Q: What does GFN1-xTB (tight binding) give for ZrTiSe4 [I-4m2] (+1.5% uniaxial strain along [100])?
A: The density of states within about 0.2 eV of the Fermi level is 0.528 states/eV per atom, the energy relative to the unstrained cell is 2.507 meV/atom and the uniaxial stress, positive in tension is 2.255 GPa.

Task: estimate the revTPSS result for HfWO<sub>4</sub> [P4/mmm].
Answer: density of states within about 0.2 eV of the Fermi level 0.679 states/eV per atom

Q: What does GGA-PBE give for LaFe<sub>2</sub>TiO<sub>6</sub> [P3m1] (with the lattice vectors of LaLu<sub>2</sub>TiO<sub>6</sub>)?
A: The density of states within about 0.2 eV of the Fermi level is 0.383 states/eV per atom, the spin polarisation near the Fermi level is -99.90 % and the largest spin moment on one atom is 3.806 μB.

Q: What does revTPSS give for HfTi<sub>5</sub>C<sub>2</sub>N<sub>2</sub> [C2]?
A: The density of states within about 0.2 eV of the Fermi level is 0.751 states/eV per atom.

Task: estimate the GGA-PBEsol result for Cs<sub>3</sub>Bi<sub>2</sub> [C2/c].
Answer: density of states within about 0.2 eV of the Fermi level 1.165 states/eV per atom

Task: estimate the GGA-PBEsol result for MnVO<sub>2</sub>S<sub>2</sub> [Pm] (at 12 GPa).
Answer: density of states within about 0.2 eV of the Fermi level 0.584 states/eV per atom, spin polarisation near the Fermi level -42.27 % and largest spin moment on one atom 2.141 μB

Task: estimate the GFN1-xTB (tight binding) result for ordered Si<sub>0.5</sub>Ge<sub>0.5</sub> [P6<sub>3</sub>/mmc].
Answer: density of states within about 0.2 eV of the Fermi level 0.493 states/eV per atom, mean Fermi velocity 6.287 10⁵ m/s, shear modulus (Hill average) 34.34 GPa, Young's modulus (Hill average) 92.83 GPa and energy relative to the P-3m1 structure 366.7 meV/atom

Task: estimate the DFT-LDA result for ordered TiS<sub>1.5</sub>Se<sub>0.5</sub> [P3m1] (with the lattice vectors of Mo<sub>2</sub>S<sub>3</sub>Se).
Answer: density of states within about 0.2 eV of the Fermi level 0.410 states/eV per atom

Task: estimate the LAK result for FeB-type TiSi [Pnma] (-0.8% uniaxial strain along [010]).
Answer: density of states within about 0.2 eV of the Fermi level 0.264 states/eV per atom

Task: estimate the GGA-PBE result for Pt<sub>5</sub>NiSi<sub>3</sub> [Amm2] ((001) in-plane biaxial strain of -3%).
Answer: density of states within about 0.2 eV of the Fermi level 0.222 states/eV per atom

Q: What does r²SCAN give for Pb [Im-3m]?
A: The density of states within about 0.2 eV of the Fermi level is 0.571 states/eV per atom and the mean Fermi velocity is 13.62 10⁵ m/s.

Task: estimate the GGA-PBEsol result for BaPCl [I4mm] (on the lattice of CaPCl) (remark: doubtful).
Answer: density of states within about 0.2 eV of the Fermi level 0.141 states/eV per atom